Computed values

With optB88-vdW//rev-vdW-DF2, we obtain for the reaction Ni(Me-amd)2* → Ni(CH3NC(CH3)NCH2)(Me-amd)* + H* on Ni/Si-terminated NiSi(111) precovered with 1.3 Me-amd per nm² (1.54 nm² cell, Me-amd: N,N'-dimethylacetamidinate) (remark: the same calculation in rev-vdW-DF2 missed its lab check on clean surfaces' barriers) an activation energy from the adsorbed reactant of 1.06 eV, a saddle-point energy with respect to the gaseous reactant of -3.37 eV and a coverage-induced shift of the transition-state energy from its clean-surface value, both relative to the gas phase of 0.18 eV. With transition-state theory on r²SCAN+rVV10, we obtain for the reaction W-O + NH3 → W-NH2 + H-O of one molecule with one W-O bond in WO3 (amorphous) (at one typical W–O bond of length 1.7 Å, with 5 O on the attacked W and 1 W on the leaving O) (remark: not checked against measurements; a learned potential made the glass; its cells are open ones, with large voids; may be several orders of magnitude too high; the search is unsure in glasses with a metal; the attacked bond doesn't fully break; no tunnelling or back reaction) a log10 of the rate constant in s⁻¹ from the pre-reaction complex at 25 °C of -16.1 and a log10 per-bond rate (s⁻¹, equilibrated with 1 bar of gas, 25 °C) of -16.1. Calculations on gaseous Sc(NEtMe)2(OH)⁻ (doublet, anion of: bis(ethylmethylamido)(hydroxo)scandium) with ωB97X-D3(BJ) yield a r(Sc-N) (center to ligand) of 2.049 Å, a Sc–O separation of 1.946 Å, a ∠N–Sc–N of 108 degrees, a smallest nitrogen–scandium–oxygen angle of 112 degrees and a largest N–Sc–O bond angle of 117 degrees. With rev-vdW-DF2, we obtain for Al(CH3)Cp adsorbed on Al-terminated D023-ZrAl3(110) (remark: this method missed its lab check; some starts fell apart, so it may be short-lived) an energy of formation from Al(s), CH4(g) and H2(g) of 5.28 eV. With r²SCAN with HSE06 band edges, we obtain for an Al substitutional on Ti (AlTi) in cubic strontium titanium trioxide (under the most favourable growth conditions for the dopant, Δμ_Al = -6.88 eV and Δμ_Ti = -8.87 eV relative to the elemental phases) (remark: not checked against measurements) a formation energy in the +1 charge state with the Fermi level at the valence band maximum of 0.68 eV. With r²SCAN+rVV10//rev-vdW-DF2, we obtain for Rh(chd)* + O* → Rh(cyclo[CH2CHCHCHCHCH])* + OH* on Rh(100) (chd: 1,3-cyclohexadiene) (remark: this method puts whole depositions too far uphill; a bond is so stretched that an adsorbate may be little more than its pieces) a ΔE_rxn (species adsorbed separately) of -0.68 eV. Calculations on the reaction BCl* → B* + Cl* (decomposition of an adsorbed fragment; the group's Cl moves to a surface Ge atom that is bonded to its site) bridging neighbouring atoms of two dimers in one row (Ge and Ge) on otherwise clean Ge(001)-2×1 (2.56 nm² cell) with RPBE//r²SCAN+rVV10 (remark: not checked against measurements; the reference surface relaxed to a lower form; the surface rearranged as it relaxed) yield an E_rxn of 0.49 eV. With HSE06 ΔSCF on r²SCAN+rVV10 geometries, we obtain for an O atom (in C5H7O2; bonded to C, and to Al of the surface; accepting an H bond from O; one of 2 alike) of reacted acetylacetone (enol) (split into C5H7O2 (on Al) and H (on O)) on clean α-Al2O3(1-102) slab (surface coverage 0.82 nm⁻²) (remark: not checked against measurements; other products may be lower) an O 1s core-electron binding energy (CEBE) shift referenced to O attached to C in an isolated Hacac molecule of -0.28 eV. Calculations on the gas-phase abstraction SiCl(CH3)3 + CH3 → Si(CH3)3 + CH3Cl with ωB97M-V//ωB97X-D3(BJ) yield a ratio of the Eckart tunneling-corrected to the uncorrected rate constant for the highest TS at 100 °C of 1.1, a ratio of the Eckart tunneling-corrected to the uncorrected rate constant for the highest TS at 200 °C of 1.1, a ratio of the Eckart tunneling-corrected to the uncorrected rate constant for the highest TS at 300 °C of 1 and a ratio of the Eckart tunneling-corrected to the uncorrected rate constant for the highest TS at 400 °C of 1. Calculations on an O atom (bonded to 3 Ga; 3.07 Å from the defect) at interstitial H (charge +1; as a hydroxyl; nearest metals Ga at 2.4 Å, Ga at 2.4 Å, Ga at 2.6 Å, Zn at 2.7 Å and Zn at 3.1 Å) in amorphous gallium zinc oxide with an atomic Ga:Zn ratio of 5:1 with HSE06 on r²SCAN geometries (remark: such values missed their lab check; a learned potential made the glass) yield a C_Q(¹⁷O) of 5.95 MHz. With PBEsol, we obtain for the band of the bend of NH bonded to three Al (4 modes per cell) at the reacting site before the step N-H* + HfCl4 → N-HfCl3* + HCl on AlN(10-10), with one NH2 on each top Al and one H on each top N (0.9 nm² cell) (remark: not checked against measurements; rough, from few k-points) an in-plane infrared intensity Ix + Iy per cell of 860 km/mol. With r²SCAN+rVV10 on rev-vdW-DF2 geometries, we obtain for an ordered monolayer of the aminosilane C14H16F17NSi (O-H* + R-SiMe2(NMe2) → O-SiMe2R* + HNMe2, R = 1H,1H,2H,2H-perfluorodecyl) on hydroxylated rutile SnO2(110), with 4.7 terminal OH and 4.7 bridging OH per nm² (remark: not checked against measurements; sensitive to the slab's thickness; a small difference, which magnifies errors) an incremental reaction energy per added molecule (2.33 → 3.11 nm⁻², negative if exothermic) of 0.1 eV.